Calculated properties

We ran HSE06 on Cs2SrCl4 [I4/mmm] and found that its bulk modulus is 16 GPa.
We ran rev-vdW-DF2 on KH4WNS4 [I-4, #82] and found that its bulk modulus is 13 GPa.
When Cu5Si [P-62m, #189] is calculated with PBEsol, the bulk modulus is 171 GPa.
When Ir2In2B [Immm, #71] is calculated with PET-MAD-S 1.6 (machine-learned potential), the bulk modulus is 165 GPa.
When ordered AlP0.5As0.25Sb0.25 [Pmm2, #25] is calculated with PBEsol, the bulk modulus is 73 GPa.
When Sc3Y2N5 [I4/mmm, #139] is calculated with PET-OMAD-S (machine-learned potential), the bulk modulus is 180 GPa.
When NbNiCo4 [F-43m, #216] is calculated with PBEsol, the bulk modulus is 227 GPa.
When Mg4Cd2TeSe5 [P1] is calculated with PBEsol, the bulk modulus is 46 GPa.